Task: estimate the harmonic transition-state theory on rev-vdW-DF2 result for the reaction HCHO* → HCO* + H* on Mo(110) precovered with 2.3 acac per nm² (1.75 nm² cell, acac: acetylacetonate) (remark: this method missed its lab check on clean surfaces' barriers; the layer has a lower arrangement that the search missed; any barrier to entering the layer is left out).
Answer: base-10 logarithm of the reaction probability per incident gas molecule at 300 °C, if not blocked by the layer 0.0

Q: What does harmonic transition-state theory on RPBE//rev-vdW-DF2 give for the reaction RuOF4* → RuF4* + O* on Ru(0001) precovered with 9.8 O per nm² (1.02 nm² cell) (remark: may be too fast, as any rise to the separated fragments isn't counted)?
A: The base-10 logarithm of the reaction probability per incident gas molecule at 300 °C, if not blocked by the layer is -10.7.